{"compound": "non-crystalline In–Ga–Zn oxide with [In]:[Ga]:[Zn] = 3:1:2", "system": "O atom (bonded to 3 In, 1 Ga and 1 Zn; to 2 In, 1 Ga and 1 Zn without the defect; 2.77 Å from the defect) at an O vacancy holding one H (charge -1; as H on metal; the missing O was bonded to 3 In; nearest metals In at 1.5 Å, In at 2.2 Å, Ga at 2.5 Å, In at 2.7 Å and In at 3.5 Å)", "method": "r2SCAN meta-GGA", "remark": "such values missed their lab check; a learned potential made the glass; it may ionize in a larger cell; metals trap two of the electrons, and in HSE06 such forms are almost never as stable as charge +1; includes a lasting rearrangement of the glass", "¹⁷O quadrupolar coupling constant C_Q [MHz]": -3.15, "η (EFG)": 0.60}
{"compound": "GaCl₂(CO)⁺ formation from gas-phase GaCl₃(CO) (e⁻ + GaCl₃(CO) → GaCl₂(CO)⁺ + Cl + 2e⁻)", "method": "CCSD(T)//ωB97X-D3(BJ)", "remark": "not checked against measurements", "0 K thermochemical limit for the reaction [eV]": 11.74}
{"compound": "wurtzite Al₀.₇₅Sc₀.₂₅N alloyed with Y at 8.33% of the cation sites", "system": "(0001) film at -3% biaxial strain, one quasi-random Al32Sc12Y4N48 cell, single domain", "method": "r2SCAN meta-GGA", "remark": "not checked against measurements", "elastic constant C11 [GPa]": 316, "elastic constant C12 [GPa]": 171, "elastic constant C13 [GPa]": 131, "elastic constant C33 [GPa]": 283, "elastic constant C44 [GPa]": 73}
{"compound": "OH-terminated α-cristobalite SiO₂(101) bearing 4.9 single Si–OH groups per square nanometer", "system": "C atom (in C3H9AlNO; bonded to 3 H and C; one of 2 alike) of the adsorbed product of the step O-AlMe(OiPr)* + NH3 → O-Al(NH2)(OiPr)* + CH4 (earlier: AlMe2(OiPr) monomer binds at O-H and loses Me as CH4), coverage 0.61 per nm²", "method": "PBEsol ΔSCF on r²SCAN+rVV10 geometries", "remark": "its lab check passed, but had no case like this; the product may have lower forms", "C 1s BE (vs. E_vac of the adsorbate-free surface, one-point calibration to experiment) [eV]": 290.04}